First-principles data

Crystal  Symmetry  System  Functional  Remark  Result
bare (0001) surface of α-Al₂O₃  -  N atom (bonded to 2 C and Al, and to Al of the surface; one of 3 alike) of intact adsorbed Al(NMe2)3, θ = 0.73 nm⁻²  PBEsol ΔSCF on r²SCAN+rVV10 geometries  not checked against measurements; partly dissociated, with a bond stretched by over 18%  core-level N 1s binding-energy shift (relative to N bonded to 2 C and Al in gaseous Al(NMe2)3) 0.39 eV
hydroxylated α-cristobalite SiO₂(101) (single silanols, 4.9 OH/nm²)  -  reaction O-H* + In(NMe2)3 → O-In(NMe2)2* + HNMe2 (first ligand exchange), computational cell spanning 1.63 nm^2  r²SCAN+rVV10  -  highest occupied level of the slab (before the step, relative to vacuum) -8.31 eV; lowest unoccupied level of the slab (before the step, relative to vacuum) -1.59 eV
monoclinic HfO2  P21/c  vacancy of Hf next to a vacancy of O, on the O site with 3 Hf neighbours at a mean 2.08 Å, net spin 2 μB at charge +2 and 1 μB at charge +1  DFT-HSE06  such values missed their lab check  effective phonon energy (charge +2, along the +2/+1 configuration coordinate) 28 meV; relaxation energy (charge +1, from the geometry of charge +2) 1.53 eV; Huang Rhys factor (charge +1, from the geometry of charge +2) 41; effective phonon energy (charge +1, along the +2/+1 configuration coordinate) 33 meV; emission width at 0 K (electron capture at charge +2) 0.61 eV
splitting of BH₂OC(CH₃)(CHC(CH₃)(O))* on Ir(100) into co-product adsorbates acetylacetonate (acac*) and BH₂*  -  acac: acetylacetonate  harmonic transition-state theory on r²SCAN+rVV10//rev-vdW-DF2  the same calculation in rev-vdW-DF2 missed its lab check on barriers; a bond is so stretched that an adsorbate may be little more than its pieces; a lower, chelated state may have been missed; the barrier may be far too high, as the path may not begin at the reactant's lowest pose; a reactant or product has no intact minimum; further bonds break past the saddle  log10 of the forward rate constant in s⁻¹ (200 °C) -0.7; log10 of the forward rate constant in s⁻¹ (300 °C) 1.8; log10 of the forward rate constant in s⁻¹ (400 °C) 3.5